Computed values

crystal	symmetry	case	functional	remark	surface energy [J/m²]
Nb2Au	P4/nmm	(100) surface, 8.4 Å film	HISS+SOC	doubtful: it includes the strain energy of another functional's geometry	2.4